With PET-OMat-S (machine-learned potential), we obtain for ScZr$_3$ (space group P4/mmm) a cell volume per atom of 23.4 A^3/atom. With LDA+SOC, we obtain for MgCoO$_2$ (space group P4/mmm) (remark: not the ground state) a D(E) averaged from about 0.2 eV below to about 0.2 eV above E$_F$ of 1.097 states/eV per atom, a max. atomic spin moment m$_s$ of 1.966 μ_B and a largest single-atom μ$_{orb}$ (magnitude) of 0.156 μ_B. With rVV10, we obtain for SnSeS$_4$ (space group P2/m) (at 4 GPa) a cell volume per atom of 20.8 A^3/atom. With PET-OMat-S (machine-learned potential), we obtain for Ti$_2$Bi (space group I4/mmm) (+3% (100) biaxial strain) (remark: without LO-TO splitting) a highest optical phonon frequency at Γ of 259 cm⁻¹.